First-principles data

amorphous Ni5Al3, melt-quenched, begun with parallel moments, atoms at rest, two spin channels in parallel by PBEsol + Kubo-Greenwood (remark: this method missed its lab check on glasses; spin mixing could raise it; a learned potential made the glass) → residual resistivity 86.9 μΩ cm
a-Ru45Si30N25, melt-quenched, static structure by LDA + Kubo-Greenwood on PBEsol geometries (remark: the same calculation in r2SCAN missed its lab check on glasses; the true value may be far higher, owing to localization; its elements have begun to separate, so it may depend on the cell's size; quenched so fast that a real film may be bonded otherwise; not fully relaxed; a learned potential made the glass) → residual resistivity 296 μΩ cm
a-Mo48Si12O40, melt-quenched, static structure by PBEsol + Kubo-Greenwood (remark: the same calculation in r2SCAN missed its lab check on glasses; the true value may be far higher, owing to localization; its elements have begun to separate, so it may depend on the cell's size; a learned potential made the glass) → residual resistivity 405 μΩ cm
orthorhombic TiSi2 (Fddd), randomly distributed substitutional V on Ti sites, mean over directions with stationary atoms, defect-to-lattice-site ratio 11.9:100, or 36% of the titanium positions by PBEsol + Kubo-Greenwood (remark: the extrapolation to zero broadening is over 20% unsure) → residual resistivity 38.7 μΩ cm, residual resistivity per defect concentration 3.3 μΩ cm per % of sites